DFT results

GaCuY₂, (110) thin film, about 7 Å thick, with Al for the outermost Ga
functional: r2SCAN meta-GGA
vacuum work function: 3.78 eV

SnWS₄ (Cm), two-dimensional crystal, 2 layers
functional: HSE06 hybrid DFT
vacuum work function: 6.15 eV

MnW₂Ti(100) (P4/nmm), 8.6 Å film
functional: DFT (PBEsol)
vacuum work function: 4.75 eV

In₄CuNi(101) (P4/mmm), 14.3 Å film
functional: DFT (PBEsol)
vacuum work function: 4.13 eV

Mg7In2Ga2 (C2/m), (100) surface, 6.8 Å film
functional: WC
vacuum work function: 3.46 eV

MoNi₂Ge₃(010) (Pmc2₁), 8.8 Å film
functional: r2SCAN meta-GGA
vacuum work function: 4.17 eV

Al₄Mo(101) (I4/m), 12.4 Å film
functional: r2SCAN+SOC
vacuum work function: 4.28 eV

Cu3Sn (Pm-3m), (111) surface, 8.8 Å film
functional: r2SCAN+SOC
vacuum work function: 4.67 eV

Pt₇Rh₂(101̄0) (P3̄1m), 16.5 Å film
functional: v2-sregTM
vacuum work function: 5.06 eV

Pt₂Rh₅(100) (I4/mmm), 4.0 Å film
functional: BLYP
vacuum work function: 4.15 eV

Al₃Pd₂RhHf₃, (101̄0) thin film, about 12 Å thick (on the ordered crystal's own axes), with Li for the outermost Pd
functional: DFT (PBEsol)
vacuum work function: 3.57 eV

Ba3Pd2Ga2 (Immm), (100) surface, 6.5 Å film
functional: HSE06 hybrid DFT
vacuum work function: 2.58 eV

AgSc₄Mg, (101) thin film, about 13 Å thick, with Zr for the outermost Sc
functional: PBEsol+SOC
vacuum work function: 3.53 eV

NiAs-type titanium monoselenide(112̄0) (P6₃/mmc), 5.0 Å film
functional: HSE06 hybrid DFT
vacuum work function: 3.76 eV

YScSb2 (Pmmn), (100) surface, 8.4 Å film
functional: r2SCAN+rVV10
vacuum work function: 4.13 eV

SrMgAgZn (R3m), (11-20) surface, 7.0 Å film
functional: DFT (PBEsol)
vacuum work function: 3.33 eV

CuCsF₃(100) (I4/mcm), 12.9 Å film
functional: DFT (PBEsol)
vacuum work function: 5.78 eV

Fr₃As(0001) (P6₃/mmc), 5.7 Å film
functional: DFT (PBEsol)
remark: doubtful
vacuum work function: 1.87 eV

Pt₂SrGe(101̄0) (P6₃/mmc), 7.5 Å film
functional: WC
vacuum work function: 3.21 eV

Co3NiCu2 (P-6m2), (11-20) surface, 4.9 Å film
functional: DFT (PBEsol)
vacuum work function: 4.56 eV

Zn2Al7 (P-31m), (10-10) surface, 12.7 Å film
functional: HISS
vacuum work function: 4.16 eV

L12 PtNi3 (Pm-3m), (111) surface, 6.2 Å film
functional: HSE06 hybrid DFT
remark: doubtful
vacuum work function: 4.50 eV

Co₆TaTi₅, (010) thin film, about 12 Å thick ({110} on the underlying cubic axes), with Pt for the outermost Co
functional: r2SCAN meta-GGA
remark: doubtful
vacuum work function: 4.40 eV

Sn₂VNb₄(101̄1) (R3̄m), 8.0 Å film
functional: DFT (PBEsol)
vacuum work function: 3.80 eV